Simulation summary

| Formula | Space group | Method | Remark | Enthalpy of formation [eV atom⁻¹] |
|---|---|---|---|---|
| MnReAu2Ga4 | C2/m | MACE-MPA-0 (machine-learned potential) | - | -0.06 |
| Mg2Pd5Al | Pbam | r²SCAN+SOC | doubtful: it includes the strain energy of another functional's geometry | -0.76 |
| Li3CuCl4 | R3m | r2SCAN | - | -1.69 |
| Fe4Pd5 | I4/mmm | HSE06 | doubtful: it includes the strain energy of another functional's geometry | -0.29 |